Pb4CdS3Se2 (#160), +0.75% biaxial strain in the (11-20) plane
functional: HSE06 hybrid DFT
theoretical direct gap E_g,dir: 1.022 eV
E(ε) − E(0): 0.634 meV/atom
mean in-plane stress σ_∥ (positive = tensile): 0.567 GPa

LaPdCuCd (#160)
functional: DFT (PBEsol)
V/N: 20.8 Å³ per atom

Pt6Ag2Zn (Fmmm), +1.2% biaxial strain in the (001) plane
functional: HISS
theoretical E_gap: 0.00 eV

Mg4Sn3S7 (#44)
functional: HSE06 hybrid DFT
theoretical direct gap E_g,dir: 1.075 eV
hole conductivity effective mass (directional harmonic mean): 0.320 m_0

SrTa4O11 (#182), -1% uniaxial strain along [1-100]
functional: MACE-MPA-0 (machine-learned potential)
E(ε) − E(0): 0.368 meV/atom
uniaxial stress (+ tensile, − compressive): -0.892 GPa

Cd2TaN3 (C2/m), +1.6% uniaxial strain along [100]
functional: DFT (PBEsol)
remark: doubtful
hole conductivity effective mass (directional harmonic mean): 0.599 m_0

Pt3ZnPbSb (#1)
functional: r2SCAN meta-GGA
mean density of states in a window of roughly ±0.4 eV centred on E_F: 0.345 states/eV per atom
ΔE relative to the Amm2 configuration: -5.983 meV/atom

Pt5Si3 (Pbam)
functional: BEEF-vdW
V/N: 15.6 Å³ per atom